optB86b-vdW on r2SCAN geometries predicts that Ta migration by the vacancy mechanism in Mo2C (space group Pbcn) (on Mo's site, paired with a vacancy of Mo, axes a < c < b) (remark: not checked against measurements; activation energies built on it missed their lab check) has an activation energy for migration in the [100] direction of 2.61 eV, an upper limit on the migration energy for diffusion in all three dimensions of 2.75 eV and an E_saddle,max (solute hops) − E_min (solute–vacancy pair) of 2.38 eV.
B3LYP-D4/C-PCM predicts that the first intermediate in the aqueous cleavage of the Si-O bond of Si(OH)3-OH by water (6 further explicit waters, in pure water, associative path; at this point: adduct) has a Si–O distance to the leaving group of 1.759 Å.
HSE06-D3(BJ)//r2SCAN+rVV10 gives the etch step CHF3(g) → CHF2 (on 1 As) + F (on 1 In) (CHF3 breaking its C-F bond) on bare InAs(110) (1.57 nm² cell) (remark: not checked against measurements) an E_act (adsorbed reactants → TS) of 1.53 eV, a TS energy relative to isolated reactants of 1.24 eV, an Ea,rev of 1.59 eV and an overall activation energy (maximum energy increase from any state to any subsequent state) of 1.53 eV.
r2SCAN gives substitutional As paired with substitutional As (As_Si–As_Si) in silicon (spin state with total moment 0 μB for defect charge +2 and 1 μB for defect charge +1) (remark: the pair isn't bound at some charges; such values missed their lab check) a PL band width W(0 K) for electron capture by the +2 state of 0.10 eV.